Computed values

ScPb2TaO6 in Amm2, Cu substituting for Pb, 1 in 8; r²SCAN+rVV10; net spin moment of the cell 1 μB; largest spin moment on one atom 0.632 μB
rhombohedral YSc3AlN5 in R3m, no. 160, substitutional oxygen on the nitrogen site (ON) (site 1 of 5), 1 in 15; DFT (PBE) (remark: doubtful); substitution energy -3.12 eV
hexagonal Ga3PAs2 in P6_3mc, no. 186, (10-10) facet, 10.2 Å film; HSE06@PBE; electron affinity 3.59 eV
ordered W0.5Mo0.5Se2, two-dimensional structure; DFT (PBE); ionization energy 5.15 eV
fluorite cadmium difluoride, (111) facet, 19.0 Å film; DFT (PBE); mean distance to the nearest neighbour 2.379 Å; distance between the film's outermost nuclei 17.52 Å; shortest distance between two atoms 2.378 Å
monoclinic Sn3Te2 in P2_1/m, no. 11, (010) facet, 4.0 Å film; DFT (PBEsol) (remark: doubtful: it includes the strain energy of another functional's geometry); surface energy 0.26 J/m²
trigonal ordered Ge1.5Si1.5N4 in P31c, no. 159, neutral interstitial germanium (Ge_{i}), 28-atom cell; r2SCAN meta-GGA; largest shift of a host atom 0.306 Å
monoclinic AlNbO4 in C2/m, (001) surface, 6.2 Å film; DFT (PBE); surface energy 0.65 J/m²
monoclinic TaVP2O10 in Cm, no. 8; DFT (PBEsol); density 4.390 g/cm³; mean distance to the nearest neighbour 1.572 Å; lattice constant a 8.781 Å; lattice constant b 6.363 Å; lattice constant c 6.362 Å; β of the conventional cell 105.0 °
monoclinic In3PAsSb in Cm, no. 8, (010) facet, 8.9 Å film; optB86b-vdW; ionization energy 4.99 eV
C49 TiSi2 in Cmcm, (001) surface, 7.2 Å film; DFT (PBEsol); density of states within about 0.2 eV of the Fermi level 0.457 states/eV per atom
tetragonal ordered Hf0.75Zr0.25O2 in P-4m2, no. 115, substitutional silicon on the hafnium site (SiHf) (site 2 of 2), 8.33% Si; DFT (PBEsol); lattice constant a 3.563 Å; lattice constant c 10.27 Å; mean distance from the doped site to its 4 nearest neighbours 1.693 Å; change in volume per atom -1.103 %
orthorhombic CoNiAl2 in Pmma, no. 51, (100) facet, 8.1 Å film; DFT (PBEsol); density of states within about 0.2 eV of the Fermi level 0.468 states/eV per atom
geversite (platinum diantimonide), (001) facet, 13.1 Å film; DFT-LDA; ionization energy 4.82 eV
PdNiGe in P4/nmm, neutral Ni-on-Pd antisite, 24-atom cell; r²SCAN+rVV10; density of states within about 0.4 eV of the Fermi level 0.213 states/eV per atom
CoAg in P-6m2, (11-20) surface, 8.0 Å film; PET-OMat-S (machine-learned potential); surface energy 0.85 J/m²